With r2SCAN, we obtain for an O atom (bonded to 1 Ga and 2 Zn at 1.82 to 1.94 Å) in In-Ga-Zn oxide (amorphous, 5:1:6 metal atomic ratio) (defect-free quenched configuration #5) (remark: such values missed their lab check; a learned potential made the glass) a nuclear quadrupole coupling constant C_Q of ¹⁷O of 5.28 MHz and a η (EFG) of 0.25.